Simulation summary

* CoMo2Ti [Imm2, no. 44], up-up-down-down spin configuration: LDA DOS near E_F (about ±0.4 eV) 1.081 states/eV per atom, highest spin magnetic moment among all atomic sites 0.860 Bohr magnetons, energy relative to the state initialized with parallel spins -2.947 meV per Co atom